Simulation summary

When RuCo₂Ni₂Si₁₀ (space group R3m) (at 3 GPa) is calculated with r2SCAN meta-GGA, the volume is 13 Å³/atom.